CaF2 [I4/mmm]
functional: r2SCAN
ΔHf: -3.86 eV atom⁻¹
experiment: CaF2 (fluorite, Fm-3m): formation enthalpy = -1228 kJ/mol (298.15 K)

Ti5Mn7N2 [I-4m2]
functional: r2SCAN
ΔHf: -0.57 eV atom⁻¹

Ga2SnVO4 [P-1]
functional: r2SCAN+U+rVV10
ΔHf: -1.88 eV atom⁻¹

WNiRu [P2_1/m]
functional: r2SCAN
ΔHf: -0.02 eV atom⁻¹

Cr4Sb2P3 [Pmn2_1]
functional: r2SCAN+rVV10
ΔHf: -0.36 eV atom⁻¹

Hf2Zr2CrFeAl6 [P-3m1]
functional: r2SCAN
ΔHf: -0.46 eV atom⁻¹

Be2GeON2 [Pmc2_1]
functional: r2SCAN
ΔHf: -1.46 eV atom⁻¹

Y7B [Amm2]
functional: r2SCAN
ΔHf: -0.10 eV atom⁻¹

CeThO4 [I41/amd]
functional: r2SCAN
ΔHf: -3.95 eV atom⁻¹

CsAg2F6 [I422]
functional: r2SCAN
ΔHf: -1.69 eV atom⁻¹

Li6NI3 [Fm-3m]
functional: r2SCAN
ΔHf: -0.99 eV atom⁻¹

Zr(CN2)2 [Pnnm]
functional: r2SCAN+rVV10
ΔHf: -0.56 eV atom⁻¹

Nb3N2 [C2/c]
functional: r2SCAN
ΔHf: -1.10 eV atom⁻¹

AuGa3O6 [Pmc2_1]
functional: r2SCAN
ΔHf: -1.56 eV atom⁻¹

Ni5Mn4Al6Ge3O24 [Cm]
functional: r2SCAN
ΔHf: -2.22 eV atom⁻¹

BaTa3Zn5 [P-6m2]
functional: r2SCAN
ΔHf: -0.13 eV atom⁻¹

Re2BrCl7 [P2_1/c]
functional: r2SCAN+rVV10
ΔHf: -0.82 eV atom⁻¹

RuPoBr6 [P1]
functional: r2SCAN+rVV10
ΔHf: -0.38 eV atom⁻¹

BaSiN2 [Cmce]
functional: r2SCAN
ΔHf: -1.37 eV atom⁻¹

V8MoGe [P2/m]
functional: r2SCAN
ΔHf: -0.14 eV atom⁻¹

AgIn2AsTe2 [I-4m2]
functional: r2SCAN+rVV10
ΔHf: -0.33 eV atom⁻¹

SrCa2In2N4 [I4_1/acd], ISPIN = 1
functional: r2SCAN
ΔHf: -0.63 eV atom⁻¹

SrFeSi2O6 [Pbca]
functional: r2SCAN+U
ΔHf: -2.91 eV atom⁻¹

Cd2Zn3O5 [Cmc2_1]
functional: r2SCAN
ΔHf: -1.42 eV atom⁻¹

HfVZn2 [Pmn2_1]
functional: r2SCAN
ΔHf: -0.21 eV atom⁻¹

SrCaSi [P-62m]
functional: LAK
ΔHf: -0.43 eV atom⁻¹

Ga3O4 [P6_3mc]
functional: r2SCAN
ΔHf: -1.94 eV atom⁻¹

Sr2GeO3 [P1]
functional: r2SCAN
ΔHf: -2.46 eV atom⁻¹

α-La2W2O9
functional: r2SCAN+rVV10
ΔHf: -3.08 eV atom⁻¹
experiment: formation enthalpy = -3707 kJ/mol, or -2.955 eV/atom

TiMoSi2 [Pnma], no spin
functional: r2SCAN
ΔHf: -0.46 eV atom⁻¹

MgTa [Cmme]
functional: r2SCAN
ΔHf: 0.05 eV atom⁻¹

MgMoCo [Pc]
functional: r2SCAN
ΔHf: 0.07 eV atom⁻¹